Computed values

[r2SCAN+rVV10] ThCl2 (P-3m1): formation energy from the elements = -2.12 eV per atom
[r²SCAN] InRh₄As₃ (Imm2): mass per unit volume = 9.50 g/cm3, decomposition energy (negative if stable) = -3 meV atom⁻¹, cohesive energy Ec = 4.64 eV per atom, DOS at the Fermi level = 0.24 per eV per atom
[PBEsol] Au₂LaBaSb₂ (P3̄m1): Allen–Dynes logarithmic average frequency = 6.7 meV, clean-limit London penetration depth = 104 nm, superconducting coherence length in the clean limit = 291 nm, relative spread of the superconducting gap Δk across the Fermi surface = 64 %, twice the first moment of the Eliashberg function α²F(ω) = 37 meV²
[HSE06] Pd₂RbSe₃ (P3̄m1): computed energy gap = 1.31 eV
[r2SCAN+rVV10] CaTeBrF (P2₁/m): mass per unit volume = 4.60 g/cm3, decomposition energy (negative if stable) = 50 meV atom⁻¹, cohesive energy Ec = 4.22 eV per atom, DOS at the Fermi level = 0.07 per eV per atom
[r²SCAN] AlGaSb₂ (I4̄2d): electron band mass = 0.17 m_0
[r²SCAN] Th₂LaSb₃ (P3̄m1): net magnetization = 0.00 Bohr magnetons per atom
[r2SCAN+rVV10] NbSbS₂ (P6₃/mmc): hyperbolic bandwidth = 0.78 eV, C* = 3, L* value = 75, a* (CIE 1976 L*a*b*) = 3, b* value = 0.00, minimum plasma energy over polarizations = 1.20 eV